Simulation summary

According to r2SCAN, monoclinic manganese thiocyanate (Mn(SCN)₂) (C2/m, monoclinic) has an average manganese spin moment with its induced spin polarisation included of 4.94 Bohr magnetons.

According to r2SCAN, monoclinic AgSiTeO₆ (C2/c, monoclinic) has an average silver spin moment with its induced spin polarisation included of 1 Bohr magnetons.

At the r2SCAN+U level, monoclinic NaCo(SO₄)₂ (C2/m, monoclinic) shows an average cobalt spin moment with its induced spin polarisation included of 4 Bohr magnetons.

According to r2SCAN, rhombohedral CdRhF₆ (R3̄, rhombohedral) has an average rhodium spin moment with its induced spin polarisation included of 1 Bohr magnetons.

According to r2SCAN+U+rVV10, orthorhombic manganese tetrafluoride (MnF₄) (Cmce, orthorhombic) has an average manganese spin moment with its induced spin polarisation included of 3 Bohr magnetons.

At the r2SCAN level, orthorhombic CsCoScTe₃ (Cmcm, orthorhombic) shows an average cobalt spin moment with its induced spin polarisation included of 2.73 Bohr magnetons.

According to r2SCAN+U, rhombohedral Pb₂CoTeO₆ (R3̄, rhombohedral) has an average cobalt spin moment with its induced spin polarisation included of 3 Bohr magnetons.

At the r2SCAN level, cubic BaSrBiMgO₆ (F4̄3m, cubic) shows an average oxygen spin moment with its induced spin polarisation included of 0.17 Bohr magnetons.

According to r2SCAN, tetragonal ZnIrNbO₆ (P4₂nm, tetragonal) has an average iridium spin moment with its induced spin polarisation included of 1.8 Bohr magnetons.

At the r2SCAN level, ζ-FeZn₁₃ shows an average iron spin moment with its induced spin polarisation included of 1.5 Bohr magnetons.

At the r2SCAN+U level, rhombohedral BaCo(PO₄)₂ (R3̄, rhombohedral) shows an average cobalt spin moment with its induced spin polarisation included of 1 Bohr magnetons.

According to r2SCAN, TiV3N4 (Pm-3m) has an average vanadium spin moment with its induced spin polarisation included of 1.63 Bohr magnetons.

At the r2SCAN+U level, Cr3B7O13I (F-43c) shows an average chromium spin moment with its induced spin polarisation included of 4 Bohr magnetons.

According to r2SCAN, cubic Ba₂YOsO₆ (Fm3̄m, cubic) has an average osmium spin moment with its induced spin polarisation included of 2.85 Bohr magnetons.

At the r2SCAN+rVV10 level, orthorhombic Ba₂InTiS₅ (Cmc2₁, orthorhombic) shows an average titanium spin moment with its induced spin polarisation included of 1 Bohr magnetons.

According to r2SCAN+U, Ba2CoTeO6 (Fm-3m) has an average cobalt spin moment with its induced spin polarisation included of 3 Bohr magnetons.

At the r2SCAN+U level, monoclinic EuGe(PO₄)₂ (C2/m, monoclinic) shows an average europium spin moment with its induced spin polarisation included of 7 Bohr magnetons.

According to r2SCAN+U, monoclinic Li₄CoFe₃(PO₄)₄ (Pm, monoclinic) has an average cobalt spin moment with its induced spin polarisation included of 3 Bohr magnetons.

According to r2SCAN, TlMnAs3S6 (P31c) has an average manganese spin moment with its induced spin polarisation included of 4.95 Bohr magnetons.

According to r2SCAN, tetragonal BaAcCrO₄ (I4mm, tetragonal) has an average chromium spin moment with its induced spin polarisation included of 2.94 Bohr magnetons.

According to r2SCAN+U, trigonal LiMnTiF₆ (P321, trigonal) has an average manganese spin moment with its induced spin polarisation included of 5 Bohr magnetons and an average titanium spin moment with its induced spin polarisation included of 1 Bohr magnetons.

According to r2SCAN+U, tetragonal Li₂WF₆ (P4₂/mnm, tetragonal) has an average tungsten spin moment with its induced spin polarisation included of 2 Bohr magnetons.

At the r2SCAN+U level, EuPtGe (P213) shows an average europium spin moment with its induced spin polarisation included of 7.03 Bohr magnetons.

At the r2SCAN level, trigonal Sr₃RhRu₂O₉ (P3̄m1, trigonal) shows an average rhodium spin moment with its induced spin polarisation included of 0.49 Bohr magnetons and an average ruthenium spin moment with its induced spin polarisation included of 2.67 Bohr magnetons.

At the r2SCAN+U+rVV10 level, CoW2Cl10 (Cc) shows an average cobalt spin moment with its induced spin polarisation included of 3 Bohr magnetons.

At the r2SCAN+rVV10 level, monoclinic LiCrP₂S₇ (C2, monoclinic) shows an average chromium spin moment with its induced spin polarisation included of 3 Bohr magnetons.

At the r2SCAN+rVV10 level, NiAl2S4 (R-3m) shows an average nickel spin moment with its induced spin polarisation included of 2 Bohr magnetons.

At the r2SCAN level, LiPaVO5 (C2/c) shows an average vanadium spin moment with its induced spin polarisation included of 1 Bohr magnetons.

At the r2SCAN level, double perovskite LiLa₂OsO₆ shows an average osmium spin moment with its induced spin polarisation included of 3 Bohr magnetons.

At the r2SCAN+rVV10 level, triclinic C₁₀H₁₂Cl₄MnN₂ (P1̄, triclinic) shows an average manganese spin moment with its induced spin polarisation included of 5 Bohr magnetons.

At the r2SCAN level, double perovskite LiLa₂IrO₆ shows an average iridium spin moment with its induced spin polarisation included of 2 Bohr magnetons.

According to r2SCAN, monoclinic PaTcO₅ (C2/c, monoclinic) has an average technetium spin moment with its induced spin polarisation included of 2 Bohr magnetons.